With harmonic transition-state theory on RPBE//rev-vdW-DF2, we obtain for TaF<sub>2</sub>* + NH* formation from Ta(NH)F<sub>2</sub>* on the (10-11) plane of ε-TaN with a terminating N layer (remark: the saddle has no imaginary mode on a rigid slab) a log10 of the forward rate coefficient in s⁻¹ at 200 °C of 4.6, a log10 of the forward rate coefficient in s⁻¹ at 300 °C of 6.0, a log10 of the forward rate coefficient in s⁻¹ at 400 °C of 7.0 and a log10 of the reverse rate coefficient in s⁻¹ per surface site at 300 °C, for unit coverages of the reacting species of 7.5.
With harmonic transition-state theory on r2SCAN+rVV10//rev-vdW-DF2, we obtain for the reaction CH3CH* + O* → CH3C* + OH* on Ru(10-15) (remark: the same calculation in rev-vdW-DF2 missed its lab check on barriers) a lg(k<sub>f</sub>/s⁻¹) at 200 °C, site-normalised, unit coverages of -1.6, a lg(k<sub>f</sub>/s⁻¹) at 300 °C, site-normalised, unit coverages of 0.9, a lg(k<sub>f</sub>/s⁻¹) at 400 °C, site-normalised, unit coverages of 2.7 and a log10 of the reverse rate coefficient in s⁻¹ per surface site at 300 °C, for unit coverages of the reacting species of -1.4.